PBEsol gives NiBe (Pm-3m) (remark: without LO-TO splitting) a highest zone-center phonon of 501 cm⁻¹.

PBEsol predicts that BV<sub>2</sub> (P-3m1) (on the lattice of CV2) has a density of states within about 0.2 eV of the Fermi level of 0.675 states/eV per atom, a mean Fermi velocity of 3.412 10⁵ m/s, a Drude plasma energy (mean over directions) of 4.694 eV, a Drude plasma energy (in the basal plane) of 5.205 eV, a Drude plasma energy (along c) of 3.454 eV and a resistivity times mean free path, ρλ (mean over directions) of 8.592 10⁻¹⁶ Ω m².